Simulation summary

monoclinic AuAsO₄ in C2/c, #15; r²SCAN; shear modulus 16 GPa; Young's modulus 40 GPa